Simulation summary

With VASP (PBE), we obtain for 3C-C (thickness 10 µm, doping 2e15 cm⁻³) a breakdown voltage of 2080 V, a peak electric field at breakdown of 2.39 MV/cm and a hole ionization threshold of 6.28 eV. Calculations on 20 µm of 3C-AlN, doped to 2e15 cm⁻³ with VASP (mBJ) yield a breakdown voltage of 6640 V, a peak electric field at breakdown of 3.75 MV/cm, a field strength for an electron impact ionisation rate of 10⁴ per cm of 3.99 MV/cm and an electron drift velocity at the onset of breakdown of 0.970 10⁷ cm/s. With VASP (mBJ), we obtain for 3 µm of 2H-GaN, doped to 1e16 cm⁻³ a breakdown voltage of 754 V and an electron drift velocity at the onset of breakdown of 0.879 10⁷ cm/s. Calculations on a 1-micrometre layer of GaAs containing 1 × 10¹⁵ dopant atoms per cubic centimetre with VASP (PBE) yield a breakdown voltage of 24.0 V, a log10 tunnel current at BV of 2.75 A/cm², an electron ionization threshold energy of 2.63 eV, an electron drift velocity at the onset of breakdown of 0.551 10⁷ cm/s and a field giving 10⁴ impact ionizations per hole per centimeter of 0.215 MV/cm. With VASP (PBE), we obtain for 20 µm of 2H-BN, doped to 4e15 cm⁻³ a breakdown voltage of 7480 V, a peak electric field at breakdown of 4.82 MV/cm and a hole ionization threshold of 7.24 eV. Calculations on GaP (thickness 1.3 µm, doping 1e16 cm⁻³) with VASP (PBE) yield a breakdown voltage of 50.6 V, an electron drift velocity at the onset of breakdown of 0.714 10⁷ cm/s and a field giving 10⁴ impact ionizations per hole per centimeter of 0.376 MV/cm. Calculations on a 20-µm-thick 3C-AlGaN2 drift layer with a doping concentration of 2.5 × 10¹⁶ cm⁻³ with VASP (mBJ) yield a breakdown voltage of 1840 V, a peak electric field at breakdown of 4.36 MV/cm, a log10 tunnel current at BV of -8.52 A/cm² and an electron drift velocity at the onset of breakdown of 0.743 10⁷ cm/s. With VASP (mBJ), we obtain for a 0.9-micrometre layer of Ga2AsP containing 1 × 10¹⁵ dopant atoms per cubic centimetre a breakdown voltage of 42.8 V and an electron ionization threshold energy of 3.16 eV.